Calculated properties

HSE06 on r²SCAN geometries predicts that BAs (space group F-43m) doped with O to 2.3×10²¹ cm⁻³ (6.25% substitution of As) (host at its undoped r2SCAN lattice constants, regularly spaced neutral dopants with local mm2 symmetry, without spin-orbit effects) (remark: not checked against measurements; the valence band edge is ill-defined) has a computed average minority-spin in-gap impurity band energy relative to the VBM of 1.52 eV, a computed lower edge of the spin-down (minority) in-gap impurity band relative to EV of 1.14 eV, a computed top of the minority-spin in-gap impurity band relative to the VBM of 1.70 eV, a filling fraction of the minority-spin dopant-induced band in the bandgap of 0.0 %, an O contribution to the minority-spin impurity band in the band gap of 5 % and a contribution from the neighbours of O to the impurity band in the band gap (minority spin) of 45 %.

HSE06 on r²SCAN geometries predicts that Sb_Mg-doped MgZnO₂ (Pmc21) at 12.5% site fraction, 2.6×10²¹ Sb/cm³ (ordered (non-random) alloy, ordered array of neutral dopants, undoped-host r2SCAN cell, site point group Cs, SOC off) (remark: not checked against measurements; the host is distorted throughout the cell; another form is close in energy, and other methods may prefer it) has a computed average minority-spin in-gap impurity band energy relative to the VBM of 1.09 eV, a computed lower edge of the spin-down (minority) in-gap impurity band relative to EV of 0.80 eV, a computed top of the minority-spin in-gap impurity band relative to the VBM of 1.16 eV, a filling fraction of the minority-spin dopant-induced band in the bandgap of 100 %, a Sb contribution to the minority-spin impurity band in the band gap of 28 % and a contribution from the neighbours of Sb to the impurity band in the band gap (minority spin) of 56 %.

LAK on r²SCAN geometries predicts that SiGe (F-43m) at a substitutional Mg doping level of 3.7×10²⁰ cm⁻³ (Si-site dopant fraction x = 1.56%) (ordered alloy, neutral dopants in a periodic supercell, undoped r2SCAN lattice parameters, without SOC) (remark: not checked against measurements; its carriers are neither clearly free nor bound; the valence band edge is ill-defined) has a computed average minority-spin in-gap impurity band energy relative to the VBM of 0.19 eV, a computed lower edge of the spin-down (minority) in-gap impurity band relative to EV of 0.07 eV, a computed top of the minority-spin in-gap impurity band relative to the VBM of 0.33 eV, a filling fraction of the minority-spin dopant-induced band in the bandgap of 11 %, a Mg contribution to the minority-spin impurity band in the band gap of 4 % and a contribution from the neighbours of Mg to the impurity band in the band gap (minority spin) of 36 %.

LAK on r²SCAN geometries predicts that Cd-substituted Si₃Ge (P-4m2, 2.08% of Si atoms replaced, dopant density 7.5×10²⁰ cm⁻³) (ordered-alloy crystal, periodically repeated neutral dopant, C2v site next to 2 Si and 2 Ge, fixed undoped r2SCAN cell, no spin–orbit coupling) (remark: not checked against measurements; another form is close in energy, and other methods may prefer it; its carriers are neither clearly free nor bound; the valence band edge is ill-defined) has a computed average minority-spin in-gap impurity band energy relative to the VBM of 0.33 eV, a computed lower edge of the spin-down (minority) in-gap impurity band relative to EV of 0.10 eV, a computed top of the minority-spin in-gap impurity band relative to the VBM of 0.72 eV, a filling fraction of the minority-spin dopant-induced band in the bandgap of 12 %, a Cd contribution to the minority-spin impurity band in the band gap of 16 % and a contribution from the neighbours of Cd to the impurity band in the band gap (minority spin) of 35 %.